m-zirconium oxide, Rh_Zr, charge +2, spin 3/2, about C1 symmetry, nucleus: Rh with 6 O at 1.83 to 2.13 Å, part of the defect and with the most spin
functional: DD-PBE0 on HSE06 geometries
remark: transition-metal guests' couplings missed their lab check; a lower, rearranged state exists; the orbital term is left out, and may be large
isotropic ¹⁰³Rh hyperfine coupling a: 25.6 MHz
anisotropic ¹⁰³Rh hyperfine constant b (A∥ = a + 2b): -6.82 MHz

Si (elemental silicon), Rhᵢ, charge +1, spin 1, about Td symmetry, nucleus: Rh with 10 Si at 2.45 to 2.75 Å, part of the defect and with the most spin
functional: HSE06
remark: transition-metal guests' couplings missed their lab check; the orbital term is left out, and may be large
isotropic ¹⁰³Rh hyperfine coupling a: 30.8 MHz
anisotropic ¹⁰³Rh hyperfine constant b (A∥ = a + 2b): 0.00 MHz